First-principles data

A V_C-P_Si pair in 4H-SiC (4H polytype, charge +2, spin 1/2, on the quasi-cubic site of C and the quasi-cubic site of Si, about C3v symmetry) was studied in HSE, where its total spin-up minus spin-down population of the C atoms equals 0.29 electrons, its total spin-up minus spin-down population of the P atoms equals 0.36 electrons and its total spin-up minus spin-down population of the Si atoms equals 0.35 electrons.